At the HSE06+SOC level, a Ge0.25Si0.75/Ge0.09375Si0.90625 heterostructure, coherently strained to (001)-oriented Ge0.25Si0.75 shows a conduction band discontinuity ΔEc (positive if higher in the second layer) of -0.130 eV, a valence band discontinuity ΔEv (positive if higher in the first layer) of 0.096 eV, a calculated energy gap of the first layer of 1.020 eV and a calculated energy gap of the second layer of 0.986 eV.
According to HSE06+SOC, Si/Si0.125Ge0.875 on Si0.75Ge0.25(001) has a conduction band discontinuity ΔEc (positive if higher in the second layer) of 0.486 eV, a valence band discontinuity ΔEv (positive if higher in the first layer) of -0.792 eV, a calculated energy gap of the first layer of 0.961 eV and a calculated energy gap of the second layer of 0.654 eV.